Calculated properties

We ran SOGGA on RbKAuAs (space group P21/m) and found that its calculated band gap is 0.90 eV.

When Hf2Zr2S5Te3 (space group Pm) (-1.2% uniaxial strain along [001]) is calculated with r²SCAN+D3(BJ), the volume is 25.8 Å³/atom.

When Mg6GeO8 (space group Fm-3m) is calculated with DD-r²SCANH, the calculated band gap is 8.04 eV.

When LiBa2O6Br (space group Fm-3m) is calculated with DFT (LDA) (remark: doubtful: the gap is so narrow that the bands may be inverted), the mean electron effective mass is 0.39 m_e.

We ran DFT-r2SCAN on LiIn2S3I (space group Cm) (on the lattice of LiIn2Se3I) and found that its mean electron effective mass is 0.31 m_e.

When NiCO5 (space group P1) (spins up-down-up-down) is calculated with DFT (LDA), the largest spin moment on one atom is 0.818 μB and the energy relative to the parallel start is -0.422 meV per Ni atom.

We ran SCAN+rVV10 on trimanganese silicide (space group Fm-3m) and found that its net magnetic moment is 1.73 μB/atom.

When TaPd6Al (space group P4/mmm) (+2% uniaxial strain along [001]) is calculated with DFT-r2SCAN, the density of states within about 0.2 eV of the Fermi level is 0.134 states/eV per atom, the energy relative to the unstrained cell is 3.473 meV/atom and the uniaxial stress, positive in tension is 3.784 GPa.

When tin disulfide (space group Fd-3m) (at 2 GPa) is calculated with DFT-r2SCAN, the volume is 22.7 Å³/atom.

We ran rVV10 on C14H12Cl6Si2 (space group P-1) (+0.5% biaxial strain in the (001) plane) and found that its mean electron effective mass is 2.15 m_e.

When CrMoPt2Ni12 (space group Cmmm) (+4.5% shear strain between [001] and [010]) is calculated with MACE-MPA-0 (machine-learned potential), the energy relative to the unstrained cell is 4.345 meV/atom and the shear stress is 2.562 GPa.

When TiNi4Au (space group F-43m) (at 5 GPa) is calculated with optB88-vdW, the density of states within about 0.2 eV of the Fermi level is 0.655 states/eV per atom.

When MnFe2Ge3 (space group Cmmm) is calculated with BEEF-vdW, the net magnetic moment is 0.82 μB/atom.

We ran r²SCAN+SOC on Pd4In3 (space group R-3) and found that its calculated band gap is 0.00 eV.

We ran mBJ on calcium carbide (space group I4/mmm) and found that its mean electron effective mass is 0.49 m_e.

When TaAu2 (space group P6/mmm) is calculated with DFT-PBEsol, the density of states within about 0.2 eV of the Fermi level is 0.320 states/eV per atom, the mean Fermi velocity is 6.351 10⁵ m/s, the shear modulus (Hill average) is 68.99 GPa, the Young's modulus (Hill average) is 187.1 GPa, the elastic constant C11 is 347.7 GPa and the elastic constant C12 is 191.0 GPa.